Calculations on a (0001) thin film of Cu₂Sn₃ (about 13 Å thick, with In for the outermost Sn) with DFT (LDA) (remark: doubtful) yield a density of electronic states g(E) within roughly 0.2 eV on either side of the Fermi level of 0.437 states/eV per atom.
With DFT-PBEsol, we obtain for the (10-10) surface of Co5Ni in P-62m (3.7 Å film) a density of electronic states g(E) within roughly 0.2 eV on either side of the Fermi level of 1.308 states/eV per atom, a spin polarization P close to the Fermi level of -74.96 % and a largest atomic spin magnetic moment of 1.920 μB.
Calculations on the (1 0 0) face of NiSiV in Pnma (8.9 Å film) with PBEsol+SOC yield a density of electronic states g(E) within roughly 0.2 eV on either side of the Fermi level of 0.876 states/eV per atom, a largest atomic spin magnetic moment of 1.273 μB and a maximum absolute m_orb over all atomic sites of 0.016 μB.
With DFT-HSE06, we obtain for the (11-20) surface of NiSnSb2 in P3m1 (4.1 Å film) a density of electronic states g(E) within roughly 0.2 eV on either side of the Fermi level of 0.449 states/eV per atom.
Calculations on the (1 1 0) face of CaMg₂Y₃ in P4/mmm (10.6 Å film) with DFT-PBEsol yield a density of electronic states g(E) within roughly 0.2 eV on either side of the Fermi level of 1.478 states/eV per atom.
Calculations on the (100) surface of ZrNbGa in P4/nmm (5.7 Å film) with GAM yield a density of electronic states g(E) within roughly 0.2 eV on either side of the Fermi level of 1.244 states/eV per atom.
Calculations on the (010) surface of W4B3 in C2/m (7.7 Å film) with WC yield a density of electronic states g(E) within roughly 0.2 eV on either side of the Fermi level of 0.575 states/eV per atom.
With DFT (LDA), we obtain for the (010) surface of Cu2GeS2Se in Imm2 (22.4 Å film) a density of electronic states g(E) within roughly 0.2 eV on either side of the Fermi level of 0.045 states/eV per atom.
Calculations on AgBrCl in P21/m with r2SCAN+D4 yield a density of electronic states g(E) within roughly 0.2 eV on either side of the Fermi level of 0.738 states/eV per atom.
With DFT-PBEsol, we obtain for the (1 0 0) face of BaPd₂Sr₂ in Cmc2₁ (8.9 Å film) a density of electronic states g(E) within roughly 0.2 eV on either side of the Fermi level of 0.540 states/eV per atom.
With DFT-PBEsol, we obtain for the (10-10) surface of MgScPt in P-62m (12.3 Å film) a density of electronic states g(E) within roughly 0.2 eV on either side of the Fermi level of 0.805 states/eV per atom.
Calculations on the (101̄0) face of Al₃NiTi₂ in P6₃/mmc (13.2 Å film) with DFT (LDA) yield a density of electronic states g(E) within roughly 0.2 eV on either side of the Fermi level of 1.190 states/eV per atom and a largest atomic spin magnetic moment of 0.000 μB.
With DFT (LDA), we obtain for In₅N₂P₂Sb in I4̄m2 (remark: doubtful) a density of electronic states g(E) within roughly 0.2 eV on either side of the Fermi level of 0.142 states/eV per atom.
With DFT-HSE06, we obtain for Ag₃AlAu₄ in P4/mmm a density of electronic states g(E) within roughly 0.2 eV on either side of the Fermi level of 0.234 states/eV per atom.
Calculations on the (010) surface of BaMg5Pt2 in Immm (4.1 Å film) with DFT (LDA) (remark: doubtful) yield a density of electronic states g(E) within roughly 0.2 eV on either side of the Fermi level of 0.519 states/eV per atom.
Calculations on Ag₂Ca₄GaIn in R3̄m with r2SCAN+SOC yield a density of electronic states g(E) within roughly 0.2 eV on either side of the Fermi level of 0.592 states/eV per atom.
Calculations on the (1 0 0) face of MgPd₅Zn₂ in I4/mmm (4.1 Å film) with DFT-PBEsol yield a density of electronic states g(E) within roughly 0.2 eV on either side of the Fermi level of 0.190 states/eV per atom.
Calculations on the (010) surface of Cs2PdAuO4 in Amm2 (7.8 Å film) with r2SCAN+D3(BJ) yield a density of electronic states g(E) within roughly 0.2 eV on either side of the Fermi level of 0.730 states/eV per atom.
With DFT-PBEsol, we obtain for Cr₃W in Fm3̄m a density of electronic states g(E) within roughly 0.2 eV on either side of the Fermi level of 0.672 states/eV per atom.
Calculations on a (110) thin film of MgTiZn₂ (about 9 Å thick) with DFT-PBEsol yield a density of electronic states g(E) within roughly 0.2 eV on either side of the Fermi level of 0.796 states/eV per atom.
Calculations on the (0 0 1) face of PtTa₈ in Fmmm (13.6 Å film) with DFT-r2SCAN yield a density of electronic states g(E) within roughly 0.2 eV on either side of the Fermi level of 0.957 states/eV per atom.
Calculations on the (1 0 0) face of GaIrZr₄ in I422 (13.2 Å film) with DFT-PBEsol yield a density of electronic states g(E) within roughly 0.2 eV on either side of the Fermi level of 1.075 states/eV per atom.
Calculations on the (1 0 0) face of AlAu in I4/mcm (13.1 Å film) with MVS yield a density of electronic states g(E) within roughly 0.2 eV on either side of the Fermi level of 0.233 states/eV per atom.
Calculations on the (10-11) surface of Ti6Ni7 in R-3m (8.1 Å film) with DFT-r2SCAN yield a density of electronic states g(E) within roughly 0.2 eV on either side of the Fermi level of 1.082 states/eV per atom, a spin polarization P close to the Fermi level of 11.07 % and a largest atomic spin magnetic moment of 0.938 μB.